DFT results

When the gas-phase reaction GaH2(OiPr) → GaH3 + Me2CO is calculated with transition-state theory on ωB97M(2)//PBE0-D3(BJ) (remark: not checked against measurements; the saddle lies below the separated products), the log10 of the high-pressure rate constant in s⁻¹ (200 °C) is -0.1, the log10 of the high-pressure rate constant in s⁻¹ (300 °C) is 2.2 and the log10 of the high-pressure rate constant in s⁻¹ (400 °C) is 3.8.